Ta3NbS6 (P6322), (0001) surface, slab: large / DFT-r2SCAN / energy of hydrogen adsorption with the regularized-restored SCAN (r²SCAN) functional -0.82 eV
Ir8O (R-3m), (0001) surface, slab: large / DFT-r2SCAN / energy of hydrogen adsorption with the regularized-restored SCAN (r²SCAN) functional -0.66 eV / CH$_{3}$ adsorption energy using the regularized-restored SCAN (r²SCAN) functional 0.21 eV / r²SCAN adsorption energy difference ΔE_H − ΔE_CH$_{3}$ -0.87 eV
nickel ruthenium aluminum telluride Ni$_{5}$RuAl$_{3}$Te (P4/nmm), (001) surface, slab: large / DFT-r2SCAN / energy of hydrogen adsorption with the regularized-restored SCAN (r²SCAN) functional 0.18 eV / OOH adsorption energy using the regularized-restored SCAN (r²SCAN) functional 4.79 eV / r²SCAN adsorption energy difference ΔE_H − ΔE_OOH -4.61 eV
ordered Mg$_{0.625}$Hg$_{0.375}$(10-12) (P6$_{3}$/mcm), slab: large / DFT-r2SCAN / energy of hydrogen adsorption with the regularized-restored SCAN (r²SCAN) functional 0.01 eV
intermetallic LaAg$_{2}$Cd$_{8}$Tl(100) (I4$_{1}$/amd), slab: large / DFT-r2SCAN / energy of hydrogen adsorption with the regularized-restored SCAN (r²SCAN) functional 0.01 eV / CO adsorption energy using the regularized-restored SCAN (r²SCAN) functional -0.73 eV / r²SCAN adsorption energy difference ΔE_H − ΔE_CO 0.74 eV
chromium zirconium niobium telluride CrZrNb$_{10}$Te$_{16}$ (Pm), (10-1) surface, slab: large / DFT-r2SCAN / energy of hydrogen adsorption with the regularized-restored SCAN (r²SCAN) functional -0.68 eV
copper iron gallium telluride Cu$_{3}$Fe$_{3}$Ga$_{2}$Te$_{8}$ (P-4), (111) surface, slab: large / DFT-r2SCAN / energy of hydrogen adsorption with the regularized-restored SCAN (r²SCAN) functional 0.26 eV / CO adsorption energy using the regularized-restored SCAN (r²SCAN) functional -0.44 eV / r²SCAN adsorption energy difference ΔE_H − ΔE_CO 0.70 eV
ordered TiCuGe$_{0.5}$Si$_{0.5}$(120) (Pmn2$_{1}$) / DFT-r2SCAN / energy of hydrogen adsorption with the regularized-restored SCAN (r²SCAN) functional -0.63 eV
MoAs$_{2}$S(001) (P-1), slab: large / DFT-r2SCAN / energy of hydrogen adsorption with the regularized-restored SCAN (r²SCAN) functional -0.65 eV / OH adsorption energy using the regularized-restored SCAN (r²SCAN) functional -0.35 eV / r²SCAN adsorption energy difference ΔE_H − ΔE_OH -0.30 eV
intermetallic NiIr$_{2}$Sn$_{6}$ (Immm), slab: large / DFT-r2SCAN / energy of hydrogen adsorption with the regularized-restored SCAN (r²SCAN) functional -0.24 eV / energy of oxygen adsorption with the regularized-restored SCAN (r²SCAN) functional 0.98 eV
CuNi40IrTe32 (Pm), (001) surface, slab: large / DFT-r2SCAN / energy of hydrogen adsorption with the regularized-restored SCAN (r²SCAN) functional -0.44 eV / energy of sulfur adsorption with the regularized-restored SCAN (r²SCAN) functional 0.50 eV / r2SCAN-calculated ΔΔE_ads(H − S) -0.93 eV
intermetallic CoNi$_{8}$Cu$_{6}$(123) (I4/m) / DFT-r2SCAN / energy of hydrogen adsorption with the regularized-restored SCAN (r²SCAN) functional -0.70 eV / energy of sulfur adsorption with the regularized-restored SCAN (r²SCAN) functional -2.27 eV / r2SCAN-calculated ΔΔE_ads(H − S) 1.57 eV
yttrium magnesium zirconium nitride YMgZr$_{3}$N$_{5}$ (C2/m), (100) surface, slab: large / DFT-r2SCAN / energy of hydrogen adsorption with the regularized-restored SCAN (r²SCAN) functional -0.29 eV
Zr5C4O (R-3m), (0001) surface / DFT-r2SCAN / energy of hydrogen adsorption with the regularized-restored SCAN (r²SCAN) functional -1.36 eV
nickel aluminum silicide Ni$_{2}$AlSi (P6$_{3}$/mmc), slab: large / DFT-r2SCAN (remark: −0.69 eV on another face) / energy of hydrogen adsorption with the regularized-restored SCAN (r²SCAN) functional -0.45 eV
CuAsTe(010) (Pnma), slab: large / DFT-r2SCAN / energy of hydrogen adsorption with the regularized-restored SCAN (r²SCAN) functional -0.28 eV
(001)-oriented C1 Mo1 N1 Zr2 surface (Pmma, No. 51) / DFT-r2SCAN / energy of hydrogen adsorption with the regularized-restored SCAN (r²SCAN) functional -0.10 eV
intermetallic Pt$_{6}$InGa$_{5}$(11-20) (P-62m), slab: large / DFT-r2SCAN / energy of hydrogen adsorption with the regularized-restored SCAN (r²SCAN) functional -0.37 eV
intermetallic TiNb$_{3}$In$_{10}$(011) (Amm2), slab: large / DFT-r2SCAN / energy of hydrogen adsorption with the regularized-restored SCAN (r²SCAN) functional -1.14 eV / energy of nitrogen adsorption with the regularized-restored SCAN (r²SCAN) functional -2.37 eV / r2SCAN-calculated ΔΔE_ads(H − N) 1.22 eV
Ni$_{2}$RhAu$_{2}$Zn$_{3}$Ga(001) (I4mm), slab: large / DFT-r2SCAN / energy of hydrogen adsorption with the regularized-restored SCAN (r²SCAN) functional 0.01 eV / energy of oxygen adsorption with the regularized-restored SCAN (r²SCAN) functional 2.38 eV / r2SCAN-calculated ΔΔE_ads(H − O) -2.37 eV
chromium rhodium selenide CrRh$_{2}$Se$_{4}$ (C2/m), (20-1) surface / DFT-r2SCAN / energy of hydrogen adsorption with the regularized-restored SCAN (r²SCAN) functional -0.09 eV / energy of oxygen adsorption with the regularized-restored SCAN (r²SCAN) functional 1.63 eV / r2SCAN-calculated ΔΔE_ads(H − O) -1.72 eV
hafnium gallium germanide Hf$_{2}$GaGe (Pmma), (001) surface, slab: large / DFT-r2SCAN / energy of hydrogen adsorption with the regularized-restored SCAN (r²SCAN) functional 0.24 eV
LiZrNbN3 (Cmcm), (010) surface, slab: large / DFT-r2SCAN / energy of hydrogen adsorption with the regularized-restored SCAN (r²SCAN) functional 0.20 eV
intermetallic Zr$_{3}$Os$_{2}$Hg$_{2}$(001) (I4/mmm), slab: large / DFT-r2SCAN / energy of hydrogen adsorption with the regularized-restored SCAN (r²SCAN) functional 0.47 eV
nickel iridium silicide NiIrSi (F-43m) / DFT-r2SCAN (remark: −0.92 eV on another face) / energy of hydrogen adsorption with the regularized-restored SCAN (r²SCAN) functional -0.56 eV
intermetallic Cu$_{9}$Pb$_{2}$Sn$_{8}$(0001) (P-3m1), slab: large / DFT-r2SCAN / energy of hydrogen adsorption with the regularized-restored SCAN (r²SCAN) functional 0.21 eV
palladium selenide Pd$_{3}$Se$_{8}$ (R-3), (10-11) surface, slab: large / DFT-r2SCAN / energy of hydrogen adsorption with the regularized-restored SCAN (r²SCAN) functional -0.05 eV / OOH adsorption energy using the regularized-restored SCAN (r²SCAN) functional 4.25 eV / r²SCAN adsorption energy difference ΔE_H − ΔE_OOH -4.29 eV
NiPt2 (P-3m1), (0001) surface, slab: large / DFT-r2SCAN / energy of hydrogen adsorption with the regularized-restored SCAN (r²SCAN) functional -0.07 eV / energy of oxygen adsorption with the regularized-restored SCAN (r²SCAN) functional 2.29 eV / r2SCAN-calculated ΔΔE_ads(H − O) -2.36 eV
Ag$_{2}$CrGe$_{8}$Te$_{11}$(1-13) (P1), slab: large / DFT-r2SCAN / energy of hydrogen adsorption with the regularized-restored SCAN (r²SCAN) functional 0.46 eV / CO adsorption energy using the regularized-restored SCAN (r²SCAN) functional -1.02 eV / r²SCAN adsorption energy difference ΔE_H − ΔE_CO 1.48 eV
intermetallic Cu$_{7}$Sn$_{6}$(11-20) (R32), slab: large / DFT-r2SCAN / energy of hydrogen adsorption with the regularized-restored SCAN (r²SCAN) functional -0.08 eV / CO adsorption energy using the regularized-restored SCAN (r²SCAN) functional -0.96 eV / r²SCAN adsorption energy difference ΔE_H − ΔE_CO 0.88 eV
cobalt manganese nitride Co$_{2}$MnN$_{3}$ (Imm2), (010) surface / DFT-r2SCAN / energy of hydrogen adsorption with the regularized-restored SCAN (r²SCAN) functional -0.77 eV / OH adsorption energy using the regularized-restored SCAN (r²SCAN) functional -0.17 eV / r²SCAN adsorption energy difference ΔE_H − ΔE_OH -0.60 eV
Mn2FeGaAl2 (Pmmm), (110) surface, slab: large / DFT-r2SCAN / energy of hydrogen adsorption with the regularized-restored SCAN (r²SCAN) functional -0.42 eV